Calculated properties

Formula	Space group	System	Method	Remark	Result
stepped silicon (001)-(2×1) surface, rebonded SB edge structure, all other surface sites capped by H	-	reaction H2S(g) → SH* + H* (dissociative adsorption) at two neighbouring rebonded atoms at a step's foot (bare Si and bare Si), 4.73 nm² surface cell	HSE06-D3(BJ)//r2SCAN+rVV10	not checked against measurements	E_ads before reaction (negative = bound) -0.67 eV; E(product) − E(separated reactants) -2.91 eV
TiSi	No. 62	Ti on Si's site paired with one Si vacancy	r2SCAN + transition-state theory with r2SCAN vibrations	this method missed its lab check on diffusion in compounds; uses lower magnetic states in which it wasn't relaxed	log10 of the defect diffusion coefficient along the b axis in cm²/s at 300 °C -16.3
amorphous indium gallium zinc oxide with an atomic ratio of In:Ga:Zn = 1:3:6	-	Zn atom (bonded to 4 O; 3.14 Å from the defect) at an O vacancy (charge +2; the missing O was bonded to 2 Ga and 2 Zn; nearest metals Zn at 2.4 Å, Ga at 2.4 Å, Zn at 2.5 Å, Ga at 3.0 Å and Zn at 3.1 Å)	r²SCAN	not checked against measurements; a learned potential made the glass; without the cell's charged background, about 0.2 eV higher per unit of positive charge; with the core hole its sign may differ	Zn 1s binding energy shift in the initial-state approximation, relative to the Zn mean in the pristine film 0.22 eV; Zn 1s BE shift (initial state only, same atom, defective minus pristine) 0.25 eV
O adatom on a bare rutile-GeO2(110) slab	-	at an adsorbate coverage of 0.93 per square nanometre	RPBE-D3//r2SCAN+rVV10	not checked against measurements; depends on the slab's thickness	energy of adsorption, negative when adsorption is favorable -1.73 eV; adsorption energy referenced to half a gas-phase O2 molecule 1.17 eV
amorphous SiO2 with an amorphous Hf0.5Zr0.5O2 overlayer	-	O atom (bonded to 2 Hf at 2.05 Å and 1 Zr at 2.15 Å; 1.4 Å into the amorphous Hf0.5Zr0.5O2 from the interface) in a stack	HSE06 ΔSCF	atoms' shifts narrowly missed their lab check; one small model of the interface	O 1s CLS vs. mean BE inside a-Hf0.5Zr0.5O2 0.32 eV
gas-phase dissociative electron attachment e⁻ + Zn(OMe)2 → Zn(OMe)⁻ + OCH3	-	-	r2SCAN-D4//ωB97X-D3(BJ)	not checked against measurements	0 K thermochemical threshold energy 1.70 eV
ion-pair production in the gas phase (e + AlFI → AlF⁺ + I⁻ + e)	-	-	PBE0-D3(BJ)//ωB97X-D3(BJ)	not checked against measurements	0 K thermochemical threshold energy 8.26 eV
clean Ru(0001)	-	reaction Ru(PhEt)(Et-chd) → Ru(PhEt)* + Et-chd* (Ru(PhEt)(Et-chd) = (1-ethyl-1,4-cyclohexadiene)(ethylbenzene)ruthenium) at a full inhibitor layer of butanethiol (bound by BuSH → C4H9S* + ½ H2; 5.7 per nm²), less one molecule per cell,, 1.57 nm² supercell, gas pressure 10 Pa	transition-state theory on r2SCAN+rVV10	not checked against measurements; from a constrained structure, not a true saddle; the final products' energy is unknown; with estimated vibrations	log₁₀ of the net reaction rate per surface site (s⁻¹) at 150 °C, side reactions ignored -50.9; log₁₀ of the net reaction rate per surface site (s⁻¹) at 250 °C, side reactions ignored -41.2; log₁₀ of the net reaction rate per surface site (s⁻¹) at 350 °C, side reactions ignored -34.6
gas-phase reaction [Ag(OMe)]2 → 2 Ag(OMe)	-	-	ωB97M(2)//PBE0-D3(BJ)	not checked against measurements	enthalpy of dissociation at 298 K 182.6 kJ/mol
the reaction RhH(PF3)2* → Rh(PF3)2* + H* on Al/Rh-terminated RhAl(110)	-	-	rev-vdW-DF2	this method missed its lab check	intrinsic activation energy of the surface step, from the adsorbed reactant 0.06 eV
dissociative electron attachment to gas-phase HfF3 yielding HfF2⁻ + F	-	-	B2GP-PLYP-D3(BJ)//ωB97X-D3(BJ)	not checked against measurements	0 K thermochemical threshold energy 5.86 eV
Te-substituted Ge (Fd-3m, dopant site fraction 3.12%, dopant density 1.4×10²¹ cm⁻³)	-	periodically doped with neutral impurities, r2SCAN cell parameters from before doping, excluding SOC, CB edge read at the L point	HSE06 on r2SCAN geometries	not checked against measurements	band velocity renormalization v/v_undoped at the Fermi surface (corrected for Brillouin-zone folding) 1.02; unfolded-band spectral weight at kF 71 %; Te band character at EF 12 %; host band weight on the substitution site before doping (at the Fermi surface) 3.1 %
L12 ScIr3	No. 221	single-crystalline, specularity parameter p = 0, average over crystal orientations	PBEsol + a Boltzmann size-effect model	not checked against measurements; its bulk resistivity comes from a calculation that missed its lab check	ρ(295 K) of a square wire, w = h = 5 nm 31.0 μΩ cm; ρ(295 K) of a square wire, w = h = 10 nm 24.6 μΩ cm; ρ(295 K) of a square wire, w = h = 20 nm 21.4 μΩ cm; ρ(295 K) of a square wire, w = h = 50 nm 19.5 μΩ cm
H_O in a stack of (001)-oriented m-HfO2 between (111)-oriented TiN electrodes	-	interface #1, 2.0 Å from the electrode's outermost atomic layer, first shell of 2 Hf and 1 Ti, 6.3×10¹³/cm²	LAK	one site in one model; not checked against measurements	defect formation energy, EF set by the metal electrode, μ from the total energies of the H2 and O2 molecules 4.93 eV
the gas-phase dissociative ionization e⁻ + RuF(CO) → RuF⁺ + CO + 2 e⁻	-	-	B2GP-PLYP-D3(BJ)//ωB97X-D3(BJ)	not checked against measurements	0 K thermochemical threshold energy 10.32 eV
Ir(111), with a quarter layer of O in fcc hollows (2×2)	-	C atom (bonded to 3 H and Si; one of 3 alike) of intact adsorbed SiHMe3, coverage 0.98 per nm²	PBEsol ΔSCF on r2SCAN+rVV10 geometries	its lab check passed, but had no case like this; at best metastable, as a reacted form is lower	C 1s core-level binding energy relative to EF (calibrated against one experimental peak) 283.82 eV